First-principles data

monoclinic Ba2GeSe4 (space group P21/m); r2SCAN; mass density 4.98 g/cm3; cohesive energy of the solid 4.18 eV/atom
triclinic V2O3F4 (space group P-1); r2SCAN+U; mass density 3.32 g/cm3; E_hull (compound itself excluded from the hull) -10 meV atom⁻¹
cubic V2CsF6 (space group Fd-3m); PBE; mass density 3.89 g/cm3; E_hull (compound itself excluded from the hull) -52 meV atom⁻¹; cohesive energy of the solid 4.89 eV/atom; D(E_F) 0.53 per eV per atom
hexagonal RuThP (space group P63/mmc); r2SCAN+rVV10; mass density 10.34 g/cm3; E_hull (compound itself excluded from the hull) 47 meV atom⁻¹; cohesive energy of the solid 6.68 eV/atom; D(E_F) 1.05 per eV per atom
rhombohedral CsGeBr3 (space group R3m); PBE; mass density 3.87 g/cm3; E_hull (compound itself excluded from the hull) -53 meV atom⁻¹; cohesive energy of the solid 2.86 eV/atom
tetragonal Ni5Te3 (space group I4/mmm); r2SCAN+rVV10; mass density 8.25 g/cm3; E_hull (compound itself excluded from the hull) 61 meV atom⁻¹; cohesive energy of the solid 4.10 eV/atom; D(E_F) 0.71 per eV per atom
tetragonal CaB2S4 (space group I-4); r2SCAN; mass density 2.52 g/cm3; E_hull (compound itself excluded from the hull) 62 meV atom⁻¹
Li4YbAs2 (space group R-3m); r2SCAN; mass density 4.75 g/cm3; E_hull (compound itself excluded from the hull) 10 meV atom⁻¹; cohesive energy of the solid 2.98 eV/atom; D(E_F) 0.41 per eV per atom
tetragonal Bi2LaO4I (space group P4/mmm); PBE; mass density 7.71 g/cm3; E_hull (compound itself excluded from the hull) -60 meV atom⁻¹; cohesive energy of the solid 4.77 eV/atom
cubic ScB (space group Pm-3m); r2SCAN; mass density 3.55 g/cm3; E_hull (compound itself excluded from the hull) 664 meV atom⁻¹; cohesive energy of the solid 5.12 eV/atom; D(E_F) 0.22 per eV per atom
tetragonal CoCeSi (space group P4/nmm), without spin polarization; PBE; mass density 6.99 g/cm3; cohesive energy of the solid 5.28 eV/atom; D(E_F) 3.14 per eV per atom
rhombohedral IrAlMn2O6 (space group R3); r2SCAN+U; mass density 6.81 g/cm3; E_hull (compound itself excluded from the hull) 89 meV atom⁻¹; D(E_F) 0.17 per eV per atom
monoclinic Cu2CO3Br2 (space group P2/c); r2SCAN+rVV10; mass density 4.63 g/cm3; E_hull (compound itself excluded from the hull) 70 meV atom⁻¹; cohesive energy of the solid 4.27 eV/atom
monoclinic NaK2BP2 (space group C2/m); r2SCAN+rVV10; mass density 1.81 g/cm3; E_hull (compound itself excluded from the hull) -7 meV atom⁻¹; cohesive energy of the solid 3.26 eV/atom
2H-TaTe2; r2SCAN+rVV10; mass density 8.75 g/cm3; D(E_F) 0.46 per eV per atom [experiment: TaTe2 (monoclinic, C2/m): density 9.4 g/cm³ (298 K)]
monoclinic KAlC2O6 (space group C2/c); r2SCAN+rVV10; mass density 2.84 g/cm3; E_hull (compound itself excluded from the hull) 16 meV atom⁻¹; cohesive energy of the solid 5.84 eV/atom
orthorhombic CoSiSb (space group Pmn21), without spin polarization; r2SCAN; mass density 6.98 g/cm3; cohesive energy of the solid 3.93 eV/atom; D(E_F) 0.575 per eV per atom
tetragonal GaIr4FeMn2 (space group I4/mmm); r2SCAN; mass density 15.09 g/cm3; E_hull (compound itself excluded from the hull) 47 meV atom⁻¹; cohesive energy of the solid 5.68 eV/atom; D(E_F) 0.45 per eV per atom
ThTc2Ru2B4 (space group P42), no spin; r2SCAN; mass density 9.74 g/cm3; cohesive energy of the solid 6.70 eV/atom; D(E_F) 0.74 per eV per atom
monoclinic Zn4Cs3Sb5O18 (space group C2); r2SCAN+rVV10; mass density 4.89 g/cm3; cohesive energy of the solid 4.16 eV/atom
BaSrSb2As (space group Fmmm); PBE; mass density 5.41 g/cm3; cohesive energy of the solid 3.20 eV/atom; D(E_F) 0.31 per eV per atom
orthorhombic BeRuTi (space group Pnma), without spin polarization; r2SCAN; mass density 6.84 g/cm3; cohesive energy of the solid 5.30 eV/atom; D(E_F) 0.499 per eV per atom
trigonal AlV2Ti2C3 (space group P3m1); r2SCAN; mass density 4.88 g/cm3; E_hull (compound itself excluded from the hull) 4 meV atom⁻¹; cohesive energy of the solid 6.42 eV/atom; D(E_F) 0.32 per eV per atom
orthorhombic Pa2CoO6 (space group Pbcn); r2SCAN+U; mass density 9.12 g/cm3; E_hull (compound itself excluded from the hull) -26 meV atom⁻¹
K2NiO3 (space group C2/m); r2SCAN; mass density 2.72 g/cm3; E_hull (compound itself excluded from the hull) 87 meV atom⁻¹; cohesive energy of the solid 3.69 eV/atom
monoclinic NO2 (space group P21/m); r2SCAN+D4; mass density 1.99 g/cm3; E_hull (compound itself excluded from the hull) 99 meV atom⁻¹ [experiment: NO2 (solid, Im-3): density 1.979 g/cm³ (78 K)]
trigonal AgI2 (space group P-3m1); r2SCAN+rVV10; mass density 6.37 g/cm3; E_hull (compound itself excluded from the hull) 66 meV atom⁻¹; cohesive energy of the solid 2.14 eV/atom; D(E_F) 1.41 per eV per atom
orthorhombic CrMn3S4 (space group Pmn21); r2SCAN; mass density 3.39 g/cm3; E_hull (compound itself excluded from the hull) 99 meV atom⁻¹; cohesive energy of the solid 4.09 eV/atom
orthorhombic ScLaOSe2 (space group Pnma); r2SCAN+rVV10; mass density 5.51 g/cm3; E_hull (compound itself excluded from the hull) 41 meV atom⁻¹; cohesive energy of the solid 6.12 eV/atom
orthorhombic CuNiSc3Si (space group Amm2), without spin polarization; r2SCAN; mass density 4.54 g/cm3; cohesive energy of the solid 4.74 eV/atom; D(E_F) 0.53 per eV per atom
orthorhombic ZnCoCe (space group Pnma); r2SCAN; mass density 8.43 g/cm3; E_hull (compound itself excluded from the hull) 13 meV atom⁻¹; cohesive energy of the solid 3.57 eV/atom; D(E_F) 0.81 per eV per atom
SiP (space group C2/m); r2SCAN+rVV10; mass density 2.37 g/cm3; E_hull (compound itself excluded from the hull) -42 meV atom⁻¹; cohesive energy of the solid 4.35 eV/atom [experiment: SiP (Cmc21): density 2.4 g/cm³ (powder)]